First-principles data

NaBaSeF (space group P4/nmm, #129), on the lattice of NaBaTeF | DD-PBE0 | calculated lowest direct bandgap: 3.953 eV
MoSeTe (space group R3m, #160), +3% biaxial strain in the (0001) plane, other dimensions held | hybrid DFT (HSE06) | calculated lowest direct bandgap: 1.541 eV
Ga3NP2 (space group Imm2, #44), +0.8% biaxial strain in the (001) plane | DFT (PBEsol) | calculated lowest direct bandgap: 0.307 eV
CaB2Se4 (space group Cccm) | rev-vdW-DF2 | calculated lowest direct bandgap: 1.470 eV
MgCuP (space group P4/nmm, #129) | hybrid DFT (HSE06) | calculated lowest direct bandgap: 1.292 eV
Ca2AuSb (space group Fm-3m, #225), on the lattice of Sr2AuSb | optB86b-vdW | calculated lowest direct bandgap: 0.221 eV
Rb2CdF4 (space group I4/mmm, #139), +0.8% biaxial strain in the (001) plane | DFT (r2SCAN) | calculated lowest direct bandgap: 5.626 eV
Rb2NbSeCl5 (space group I4mm, #107), at 2 GPa | hybrid DFT (HSE06) | calculated lowest direct bandgap: 2.450 eV
MgPb2SnS4 (space group C2/m, #12), on the lattice of MgPb2SnSe4 | hybrid DFT (HSE06) | calculated lowest direct bandgap: 1.490 eV
BaZnSbH (space group P3m1) | DSH | calculated lowest direct bandgap: 2.061 eV
MgIn2GeN4 (space group I-42m, #121) | hybrid DFT (HSE06) | calculated lowest direct bandgap: 1.989 eV
FrNa2AsSe4 (space group I-42m, #121), on the lattice of FrNa2AsS4 | hybrid DFT (HSE06) | calculated lowest direct bandgap: 2.267 eV
HgGaCl (space group P3m1, #156) | hybrid DFT (HSE06) | calculated lowest direct bandgap: 2.156 eV
KNaCdTe2 (space group I-4m2), on the lattice of KNaHgTe2 | HSE12 | calculated lowest direct bandgap: 2.003 eV
AgBC4N4 (space group P-43m, #215) | DFT (LDA) | calculated lowest direct bandgap: 4.354 eV
Mg2Pb2SSe3 (space group P3m1), on the lattice of Mg2Hg2SSe3 | PBE0 | calculated lowest direct bandgap: 2.374 eV
BaO (space group P63/mmc) | DFT (LDA) | calculated lowest direct bandgap: 2.013 eV; vs experiment: BaO (NaCl type, Fm-3m): smallest direct gap 3.98 eV (single crystal, 2 K, direct gap at X point)
NaGeP (space group P6_3mc, #186) | v2-sregTM | calculated lowest direct bandgap: 1.515 eV
pyrite-type PtN2, +2.4% biaxial strain in the (001) plane, other dimensions held | TASK | calculated lowest direct bandgap: 1.165 eV
Ca2TlIO6 (space group R3, #146) | hybrid DFT (HSE06) | calculated lowest direct bandgap: 3.928 eV
MoW3Se8 (space group P-6m2, #187) | r2SCAN+rVV10 | calculated lowest direct bandgap: 1.538 eV
2-MnP4, -2% biaxial strain in the (010) plane | hybrid DFT (HSE06) | calculated lowest direct bandgap: 1.579 eV | elastic strain energy: 15.27 meV/atom | mean in-plane stress (negative in compression): -8.993 GPa; vs experiment: unstrained MnP4 (monoclinic 8-layer (8L), C2/c): band gap 0.28 eV (single crystal, thermal gap, twice the resistivity activation energy, resistivity vs temperature)
Rb2AcYTe4 (space group P2/m, #10) | DFT (r2SCAN) | calculated lowest direct bandgap: 1.954 eV
RbScSe2 (space group R-3m) | MS2 | calculated lowest direct bandgap: 2.490 eV
Lu3InS6 (space group R3, #146), on the lattice of Y3InS6 | hybrid DFT (HSE06) | calculated lowest direct bandgap: 3.013 eV
Sr4Sb2O (space group I4mm) | LC-ωPBE | calculated lowest direct bandgap: 5.982 eV
KBr2 (space group C2/m), +3% biaxial strain in the (100) plane | DFT (PBEsol) | calculated lowest direct bandgap: 2.194 eV
Sr2SiSe5 (space group Cm, #8), on the lattice of Ba2SiSe5 | DFT (PBEsol) | calculated lowest direct bandgap: 1.079 eV
AgHBrI (space group Pm, #6) | DFT (r2SCAN) | calculated lowest direct bandgap: 2.257 eV
HgCd3Te4 (space group Pmm2, #25) | v2-sregTM | calculated lowest direct bandgap: 0.607 eV; vs experiment: Cd0.75Hg0.25Te (alloy, F-43m): optical gap 1.15 eV (film, electrodeposited as x = 0.72, annealed at 300 C with Hg loss, optical absorption)
LiIrSe2 (space group R-3m, #166), +3% biaxial strain in the (11-20) plane, other dimensions held | mTASK | calculated lowest direct bandgap: 1.690 eV
KRbLaYTe4 (space group P2/m, #10), -0.8% biaxial strain in the (001) plane | DD-RSH-CAM | calculated lowest direct bandgap: 2.442 eV